Crystal  Case  Theory  Remark  Perpendicular kinetic energy of the ejecting fragment, t = 14.8 fs [eV]  Perpendicular kinetic energy of the ejecting fragment, t = 29.8 fs [eV]  Perpendicular kinetic energy of the ejecting fragment, t = 46.3 fs [eV]  Perpendicular kinetic energy of the ejecting fragment, t = 64.3 fs [eV]  Perpendicular kinetic energy of the ejecting fragment, t = 88.3 fs [eV]  Perpendicular kinetic energy of the ejecting fragment, t = 119.8 fs [eV]
fluorinated monoclinic HfO2(001), with 7.6 bridging F per nm², then modified (added HF: 0.9 per nm²)  recoil ejection of HfF from the surface, HfF launched outward along the surface normal with 14.12 eV, all its atoms at one velocity, 4 Hf-O and 2 Hf-F surface bonds, Hf 1.74 Å below the highest atom, 1.06 nm² cell at 0 K, single run, the outgoing fragment being the kicked atoms with any ligands still hanging on, minus any that broke away  r2SCAN molecular dynamics  may be off, as the trajectory didn't conserve energy well  12.61  10.52  8.21  5.84  3.52  1.97